{"formula": "Zr3Hf3GeSi2", "sg": "P-62m", "xc": "PBEsol", "near-Fermi-level density of states (DOS, window half-width ≈ 0.4 eV) [states/eV per atom]": 0.660}
{"formula": "Rh3Cu3S8", "sg": "R-3m", "case": "neutral v_S (next to 2 Cu and 2 Rh), 28 atoms/cell", "xc": "r2SCAN", "near-Fermi-level density of states (DOS, window half-width ≈ 0.4 eV) [states/eV per atom]": 0.534}
{"formula": "Hf2Ti2Al3", "sg": "Cmmm", "case": "neutral Al_Ti, 28 atoms/cell", "xc": "HSE06", "near-Fermi-level density of states (DOS, window half-width ≈ 0.4 eV) [states/eV per atom]": 0.429}
{"formula": "Y4ScSiTe5", "sg": "C2/m", "xc": "PBEsol", "near-Fermi-level density of states (DOS, window half-width ≈ 0.4 eV) [states/eV per atom]": 0.244, "formation energy referenced to the C2/m phases of Sc5SiTe5 and Y5SiTe5 [meV atom⁻¹]": 20.88}
{"formula": "TiCu2Ge", "sg": "P4/mmm", "case": "neutral Ti vacancy, 32-atom cell", "xc": "r2SCAN", "near-Fermi-level density of states (DOS, window half-width ≈ 0.4 eV) [states/eV per atom]": 0.564}
{"formula": "Ta7PbW8", "sg": "Amm2", "case": "dopant pair: middle", "xc": "HSE03", "near-Fermi-level density of states (DOS, window half-width ≈ 0.4 eV) [states/eV per atom]": 0.603}
{"formula": "Hf3ZrC2N2", "sg": "R3m", "case": "neutral C vacancy (next to 6 Hf), 32-atom cell", "xc": "HSE06", "near-Fermi-level density of states (DOS, window half-width ≈ 0.4 eV) [states/eV per atom]": 0.205}
{"formula": "Ba3ScTi2O9", "sg": "P-3m1", "case": "neutral v_Ba (site 1 of 2), 30 atoms/cell", "xc": "SOGGA", "remark": "doubtful: a missing or small moment may come from starting with too little spin, or none", "near-Fermi-level density of states (DOS, window half-width ≈ 0.4 eV) [states/eV per atom]": 0.679, "net spin magnetic moment per cell [μ_B]": 0.000, "highest spin moment of any atom [μ_B]": 0.000}